{"compound": "Hf1 O4 Zr1", "space_group": "No. 7", "system": "oxygen-site sulfur, on the O site with 2 Hf + 2 Zr neighbours at a mean 2.19 Å, net spin 1 μB at charge +5 and 0 μB at charge +4, in a metastable form at charge +5", "method": "r²SCAN", "remark": "it has rearranged away from the named sites; one charge is never the lowest (negative U); an unsure charge correction; one charge would lose its carrier to a band; a lower structure may be missing; the host also self-traps holes; such energies were too low in their lab check", "vertical photoionization energy (hole release from charge +5) [eV]": 0.36}
{"compound": "baddeleyite-type HfO2", "system": "hafnium-site yttrium next to an interstitial hydrogen atom, net spin 1 μB at charge +1 and 0 μB at charge 0", "method": "HSE06", "remark": "the host also self-traps holes; such energies were too low in their lab check", "vertical photoionization energy (hole release from charge +1) [eV]": 1.58}